First-principles data

Compound; Symmetry; Method; Remark; Heat of formation [eV atom⁻¹]; experimental value
NbMoAl6; No. 187; MACE-MPA-0 (machine-learned potential); -; -0.2; -
ordered W0.5Mo0.5N; No. 194; MACE-MPA-0 (machine-learned potential); -; -0.3; -
AgLi3O8; No. 38; SevenNet-0 (machine-learned potential); doubtful: it includes the strain energy of another functional's geometry; -0.3; -
TaNbWC3; No. 190; RPBE; doubtful: it includes the strain energy of another functional's geometry; -0.1; -
AgCrTe2; No. 164; vdW-DF-cx; -; 0.0; -
SnSiGe2; P3m1; MACE-MPA-0 (machine-learned potential); -; 0.1; -
AgSbTe2; R-3m; r2SCAN; -; -0.1; AgSbTe2 (Fm-3m): formation enthalpy -44.5 kJ/mol (298 K, EMF)
ordered BeZn0.5Cd1.5Se3; No. 1; PBEsol; -; -0.6; -
Tm2MnB2; No. 62; PBE; -; -0.1; -
ordered PbSi1.5Ge2.5; No. 119; PBE; doubtful: it includes the strain energy of another functional's geometry; 0.2; -
δ-Pd2Al3; No. 164; r2SCAN; -; -0.8; -
Cs2Sn2Cl3Br3; Cm; PBE; doubtful: it includes the strain energy of another functional's geometry; -1.4; -
ordered HgS0.2Te0.8; No. 139; PBE; -; 0.0; -
Ba2Ag2CS; P-6m2; revPBE+D3(BJ); -; -0.1; -
TlVSi2O6; No. 15; PBE+U; -; -2.7; -
ordered PbHf0.5Ti0.5O3; No. 87; PBEsol; -; -2.5; -